First-principles data

- ReSTe [Pm, monoclinic]: PBE (remark: doubtful: it includes the strain energy of another functional's geometry) formation energy per atom -0.13 eV/atom
- Pb3Si5 [P3m1]: PBEsol formation energy per atom 0.31 eV/atom
- LaBiIn2O6 [R32, rhombohedral]: PBE (remark: doubtful: it includes the strain energy of another functional's geometry) formation energy per atom -1.86 eV/atom
- Fe2CoPd [P-6m2]: PW91 (remark: doubtful: it includes the strain energy of another functional's geometry) formation energy per atom 0.10 eV/atom
- Ca2ZrRuO6 [C2/m, monoclinic]: SevenNet-0 (machine-learned potential) formation energy per atom -2.52 eV/atom
- ordered Sn0.75Si0.25C [P-43m, cubic]: SevenNet-l3i5 (machine-learned potential) formation energy per atom 0.57 eV/atom
- Fe3O4 (ferrosoferric oxide) [Fd-3m, cubic]: PBEsol formation energy per atom -1.21 eV/atom [lab value: formation enthalpy = -1117.1 kJ/mol (magnetite, 298 K)]
- MnAgBr2 [R3m, rhombohedral]: PBEsol formation energy per atom -0.07 eV/atom
- Cd3PSb [Cmme, orthorhombic]: PBE formation energy per atom 0.10 eV/atom
- BaNi2As2 [C2/m, monoclinic]: RPBE formation energy per atom -0.65 eV/atom
- BaSr2Co3O6 [C2, monoclinic]: LDA formation energy per atom -1.91 eV/atom
- CrMnP2 [Pnnm, orthorhombic]: PBEsol formation energy per atom -0.57 eV/atom
- WReSe4 [P-6m2, hexagonal]: LDA (remark: doubtful: it includes the strain energy of another functional's geometry) formation energy per atom -0.35 eV/atom
- Ta2TiAl9 [Fmmm, orthorhombic]: r²SCAN (remark: doubtful: it includes the strain energy of another functional's geometry) formation energy per atom -0.40 eV/atom
- Pb2Zn2SSe3 [Pm, monoclinic]: LDA (remark: doubtful: it includes the strain energy of another functional's geometry) formation energy per atom -0.51 eV/atom
- V13Co3 [P4/mmm]: MACE-MPA-0 (machine-learned potential) formation energy per atom -0.09 eV/atom
- Sr3Ni2O5 [Immm, orthorhombic]: TPSS (remark: doubtful: it includes the strain energy of another functional's geometry) formation energy per atom -2.03 eV/atom
- WRh3 [P63/mmc]: PET-OMat-S (machine-learned potential) formation energy per atom -0.30 eV/atom
- CuInSn2O6 [R3, rhombohedral]: PBE formation energy per atom -1.35 eV/atom
- ordered Cd0.5Hg0.5Se [R3m, rhombohedral]: LAK (remark: doubtful: it includes the strain energy of another functional's geometry) formation energy per atom -0.43 eV/atom
- Au2In3Ag [R3m]: PET-OMAD-S (machine-learned potential) formation energy per atom -0.16 eV/atom
- In5GaSe5S [P3m1, trigonal]: SevenNet-l3i5+D3(BJ) (machine-learned potential) formation energy per atom -0.50 eV/atom
- ZrS2 (zirconium(IV) sulfide) [Fm-3m, cubic]: PBEsol formation energy per atom -1.36 eV/atom [lab value: ZrS2 (hexagonal, P-3m1): formation enthalpy = -1.995 eV/atom (298 K)]
- Al7Ge2Si7 [P3m1, trigonal]: r²SCAN formation energy per atom 0.29 eV/atom
- Sr2TaSnO6 [Fm-3m, cubic]: LDA (remark: doubtful: it includes the strain energy of another functional's geometry) formation energy per atom -2.92 eV/atom
- VTiSi2 [P21/m]: PBE formation energy per atom -0.58 eV/atom
- AuIn3As2Se2 [P-4m2, tetragonal]: r²SCAN formation energy per atom -0.38 eV/atom
- LuGa2AlO6 [R3]: revPBE+D3(BJ) (remark: doubtful: it includes the strain energy of another functional's geometry) formation energy per atom -2.47 eV/atom
- ZrMoCN [R3m, rhombohedral]: PET-OMat-S (machine-learned potential) formation energy per atom -0.77 eV/atom
- Sc4Ir7Co [C2/m, monoclinic]: BLYP (remark: doubtful: it includes the strain energy of another functional's geometry) formation energy per atom -0.76 eV/atom
- NaCuClI [P4/mmm, tetragonal]: PET-MAD-S 1.6 (machine-learned potential) formation energy per atom -1.02 eV/atom
- ZrWN2 [Imm2, orthorhombic]: PBE formation energy per atom -0.95 eV/atom